When vacancy-compensated Gd-doped Pca2₁ Hf0.5Zr0.5O2, Gd on 12.5% of cation sites and vacancies on 3.12% of O sites (on a (111) polar-phase template at +2% epitaxial strain, in its own energetically favored orientation, one Hf14Zr14Gd4O62 quasirandom configuration) is calculated with r²SCAN+rVV10 (remark: the best-oriented polar phase is strongly distorted), the Gd effective coordination number is 6.7, the average length of bonds to Gd is 2.330 Å, the Hf effective coordination number is 6.4, the average length of bonds to Hf is 2.133 Å, the Zr effective coordination number is 6.4 and the average length of bonds to Zr is 2.147 Å.